Simulation summary

[transition-state theory on r2SCAN+rVV10] a-HfO2 with a surface OH coverage of 6.7 per nm², reaction O-[C5H10F3Si]* + Hf(NMe2)4 → O-Hf(NMe2)3* + [C5H10F3Si]NMe2 (Hf(NMe2)4 = tetrakis(dimethylamido)hafnium) at a full inhibitor layer of (dimethylamino)dimethyl(3,3,3-trifluoropropyl)silane (bound by SiMe2(C2H4CF3)(NMe2) + H* → SiC5H10F3* + C2H7N; 1.7 per nm²), less one molecule per cell,, 1.19 nm² supercell, gas pressure 10 Pa (remark: not checked against measurements; an unconfirmed saddle; one patch of a glass that a learned potential made; the separated products may be too high; with estimated vibrations): log₁₀ of the net reaction rate per surface site (s⁻¹) at 150 °C, side reactions ignored = -10.4, log₁₀ of the net reaction rate per surface site (s⁻¹) at 250 °C, side reactions ignored = -9.7, log₁₀ of the net reaction rate per surface site (s⁻¹) at 350 °C, side reactions ignored = -9.3